Computed values

aqueous [SbCl6]⁻, octahedral, singlet | ωB97M-V/SMD//B3LYP-D4 with no outer waters | intrinsic atomic orbital charge on Sb 1.58 e | mean intrinsic atomic orbital charge per Cl ligand -0.43 e
[Sb(C6H4O2)(OH)2]⁻(aq), seesaw, singlet, ligand bound by 2 phenolic O; ligand, in any protonation state: catecholate | ωB97M-V/SMD//B3LYP-D4 with no outer waters | intrinsic atomic orbital charge on Sb 1.55 e | intrinsic atomic orbital charge on the catecholate ligand -1.34 e | mean intrinsic atomic orbital charge per hydroxide ligand -0.60 e | intrinsic atomic orbital charge on the most positive H 0.384 e
[Sb(HO2)2(OH)4]⁻(aq), octahedral, singlet, ligand bound by 2 O, protonated at O ×2; ligand, in any protonation state: peroxide | ωB97M-V/SMD//B3LYP-D4 with no outer waters | intrinsic atomic orbital charge on Sb 2.36 e | mean intrinsic atomic orbital charge per HO2 ligand -0.58 e | mean intrinsic atomic orbital charge per hydroxide ligand -0.55 e | intrinsic atomic orbital charge on the most positive H 0.420 e
[SbF4(OH)2]⁻(aq), octahedral, S = 0 | ωB97M-V/SMD//B3LYP-D4 with no outer waters | intrinsic atomic orbital charge on Sb 2.58 e | mean intrinsic atomic orbital charge per F ligand -0.64 e | mean intrinsic atomic orbital charge per hydroxide ligand -0.50 e | intrinsic atomic orbital charge on the most positive H 0.413 e